DFT results

orthorhombic iridium monosilicide, temperature: 1600 by PET-MAD → difference between the largest and the smallest expansion along the cell's axes, from 300 K to 1600 K, in dynamics under a universal potential 3.8 10⁻⁶/K
Zr3NbC4 (space group R-3m), temperature: 1600 by PET-MAD → difference between the largest and the smallest expansion along the cell's axes, from 300 K to 1600 K, in dynamics under a universal potential 0.2 10⁻⁶/K
C2HfMo (space group R3m), temperature: 1600 by PET-MAD → difference between the largest and the smallest expansion along the cell's axes, from 300 K to 1600 K, in dynamics under a universal potential 0.5 10⁻⁶/K